Computed values

rhombohedral Na6P2SbSe7 [R3m, #160], distant dopant pair by PBEsol (remark: doubtful) -> total spin magnetic moment of the cell 0.188 μB, largest atomic spin magnetic moment 0.077 μB, defect–defect interaction energy (negative if attractive) -0.108 eV
tetragonal Ga2S2Te [I41md, #109], Ca_Ga defect, doped with 25% calcium by mTASK -> total spin magnetic moment of the cell 1 μB, largest atomic spin magnetic moment 0.326 μB
orthorhombic MgSnO2 [Fmm2, #42], neutral Vac_Sn defect (site 2 of 2), calculated in a cell of 36 atoms by PBEsol -> total spin magnetic moment of the cell 2 μB, largest atomic spin magnetic moment 0.117 μB
cubic LiBa4Ta3O12 [Im-3m, #229], neutral Vac_Ta defect, calculated in a cell of 40 atoms by PBEsol -> total spin magnetic moment of the cell 5 μB, largest atomic spin magnetic moment 0.934 μB
monoclinic Co3Se4O10Cl2 [C2/m, #12], In_Co defect (site 1 of 2), 1 in every 6 substituted by r²SCAN+rVV10 -> total spin magnetic moment of the cell 14 μB, largest atomic spin magnetic moment 2.584 μB
rhombohedral YCd2SbO6 [R3, #146], neutral Vac_Y defect, calculated in a cell of 40 atoms by r2SCAN -> total spin magnetic moment of the cell 3 μB, largest atomic spin magnetic moment 0.297 μB
cubic Rb2NaCrCl6 [Fm-3m, #225], Zn_Cr defect, 1 in every 4 substituted by r2SCAN -> total spin magnetic moment of the cell 8.019 μB, largest atomic spin magnetic moment 2.735 μB
monoclinic Ni2VPO7 [Cm, #8], neutral vanadium antisite on the Ni site, calculated in a cell of 33 atoms by r²SCAN+rVV10 -> total spin magnetic moment of the cell 13 μB, largest atomic spin magnetic moment 1.692 μB